First-principles data

[AM05] tetragonal Cr2La3N6 [I4/mmm], spins alternating (100) planes (remark: doubtful: it includes the strain energy of another functional's geometry): energy relative to the ferromagnetic start = -10.72 meV per Cr atom
[PBEsol+U] O3-CrLiO2, spins alternating (11-20) planes (remark: doubtful: it includes the strain energy of another functional's geometry): energy relative to the ferromagnetic start = 1.43 meV per Cr atom